First-principles data

At the GGA-PBEsol level, NbVB2C (R3m) shows a total magnetic moment per atom of 0.0 μB/atom.
At the HSE06+D3 level, (NH3OH)N5·2H2O (P21/c) shows a total magnetic moment per atom of 0.0 μB/atom.
According to vdW-DF3-opt2, Re₂PdO₈ (Aea2, no. 41) has a total magnetic moment per atom of 0.0 μB/atom.
At the r2SCAN+rVV10 level, PtPd₂P₄S₂ (P2₁/c, no. 14) shows a total magnetic moment per atom of 0.0 μB/atom.
At the HSEsol level, GaAuZr (F-43m, no. 216) shows a total magnetic moment per atom of 0.0 μB/atom.
According to r²SCAN, Ni₃Fe₇ (C2/m, no. 12) has a total magnetic moment per atom of 2.2 μB/atom. In the lab, Fe0.7Ni0.3 (alloy) shows a saturation moment per atom of 2.272 μB (2 K, mean moment, mainly bcc with minor fcc before annealing).
At the r2SCAN+rVV10 level, Zn4TeS3 (I-42m) shows a total magnetic moment per atom of 0.0 μB/atom.
At the r2SCAN+rVV10 level, AlScDy₂O₆ (P2₁/c, no. 14) (remark: 4f moments left out) shows a total magnetic moment per atom of 0.0 μB/atom.